* Cu2InScO4 in #10: DFT-PBE atomic volume 13.8 Å3/atom
* Pb3Ge2Sn in #156: PET-MAD-S 1.6 (machine-learned potential) elastic constant C44 16.39 GPa